Simulation summary

We ran HSEsol on Zn$_2$CoLa$_6$ [P-62m] and found that its average DOS within approximately ±0.4 eV of the Fermi level is 0.912 states/eV per atom.
When Sn$_4$Co$_3$Fe [Im-3m] is calculated with DFT-PBEsol, the average DOS within approximately ±0.4 eV of the Fermi level is 0.611 states/eV per atom, the spin polarization near the Fermi level is -19.48 %, the highest spin moment of any atom is 1.476 Bohr magnetons, the E$_{MAE}$ (easy axis > 0) is 0.000 meV atom⁻¹, the K$_u$ is 0.000 MJ/m³ and the orbital magnetic moment μ$_L$ of the most magnetic species is 0.050 Bohr magnetons.
We ran DFT-r2SCAN on the neutral point defect $\mathrm{Vac_{N}}$ (site 3 of 5) in W$_2$Ta$_3$N$_5$ [Amm2] (calculated in a cell of 50 atoms) and found that its average DOS within approximately ±0.4 eV of the Fermi level is 0.309 states/eV per atom.
We ran DFT-r2SCAN on Au substituting for Ge in In4GeS3 [Pmmn] (1 in 4) and found that its average DOS within approximately ±0.4 eV of the Fermi level is 0.176 states/eV per atom.
We ran DFT-PBEsol on Cu$_5$PtCo$_2$ [Cmmm] and found that its average DOS within approximately ±0.4 eV of the Fermi level is 0.917 states/eV per atom, its spin polarization near the Fermi level is -64.29 % and its highest spin moment of any atom is 1.628 Bohr magnetons.
We ran DFT-r2SCAN on the point defect $\mathrm{S_{P}}$ (site 1 of 2) in Ir$_2$YLaP$_2$O$_2$ [P4mm] (substituted fraction x = 1/8) and found that its average DOS within approximately ±0.4 eV of the Fermi level is 0.201 states/eV per atom.
We ran DFT-HSE06 on the neutral point defect $\mathrm{Zn_{Y}}$ in In$_6$ZnY [P4/mmm] (calculated in a cell of 32 atoms) and found that its average DOS within approximately ±0.4 eV of the Fermi level is 0.409 states/eV per atom.
When AlCo$_2$Mn [P4/mmm] is calculated with DFT-PBEsol, the average DOS within approximately ±0.4 eV of the Fermi level is 0.619 states/eV per atom, the spin polarization near the Fermi level is 61.18 % and the highest spin moment of any atom is 2.691 Bohr magnetons.